Computed values

r²SCAN gives In on Si(110) an interface energy per unit area of 0.597 J m-2.

r²SCAN gives Mn3CoSi4 [R3, No. 146] a calculated density of 6.07 g cm⁻³, a formation energy with respect to competing phases of 44 meV/atom, an energy of cohesion of 4.47 eV per atom and an electronic DOS g(E_F) of 0.37 per eV per atom.